{"compound": "amorphous SiO2 surface with 1.4 free OH/nm²", "system": "etch step (*O)3Si(OH) + HF(g) + NH3(g) → (*O)3SiF + H2O(g) + NH3(g) (HF replacing OH, with NH3 as the proton's relay), scission of the 1.62 Å bond at the Si with starting Si-O bonds of 1.62, 1.64, 1.64 and 1.66 Å, in-plane cell area 1.45 nm²", "method": "r2SCAN+rVV10", "remark": "this method missed its lab check on barriers; a higher saddle may lie on the way; a lower path may exist; one patch of a glass that a learned potential made; one site of one small amorphous model; other bonds change too; the barrier may be largely the molecule's release from another site; the saddle covers only part of the step; the surface is metastable, as it has a lower form", "E(TS) − E(adsorbed reactants) [eV]": 1.35, "transition-state energy relative to the separated reactants [eV]": -0.82, "overall E_a (max. rise from any state to a later one, incl. desorption) [eV]": 2.40}